r²SCAN run on Al₄Mg (space group I4/mmm, tetragonal) finished: ΔEf = 0.02 eV atom⁻¹
r²SCAN run on Ga₄InMg₂ (space group I4/mmm, tetragonal) finished: hyperbolic bandwidth = 0.00 eV, CIELAB chroma C*ab = 4, color coordinate L* = 86, CIELAB a* = -1, b* = -4, minimum principal-axis plasma energy ħω_p,min = 3.92 eV
r²SCAN+rVV10 run on ZnGa2GeAs4 (space group I-42m), temperature: 300 finished: lattice thermal conductivity κL in the c direction at room temperature from the phonon BTE with the r2SCAN functional = 27.13 W m⁻¹ K⁻¹, κL enhancement of the isotopically pure crystal over natural abundance at room temperature in r2SCAN with van der Waals interactions = 2.7 %
HSE06 with spin-orbit coupling where it matters, at 300 K run on InGe2Te (space group P-3m1), carriers: both finished: conduction-band DOS effective mass from HSE06 = 0.14 m_e, valence-band DOS effective mass md* from HSE06 = 0.82 m_e
r²SCAN run on BaLa2TiO6 (space group Pc) finished: net spin moment = 0.00 μB/atom
r²SCAN run on Cu₃SbSn₂ (space group P6₃/mmc, hexagonal) finished: crystal density = 8.07 g/cc, energy above the convex hull of competing phases = 22 meV atom⁻¹, cohesive energy = 3.44 eV atom⁻¹, total DOS at the Fermi energy = 0.37 per eV per atom
r²SCAN run on O₃PaTl(100) slab (space group Pm-3m, cubic) finished: ionization energy = 5.52 eV
r²SCAN run on CdSn2TeO8 (space group C2/m) finished: volume per atom = 12.4 A^3/atom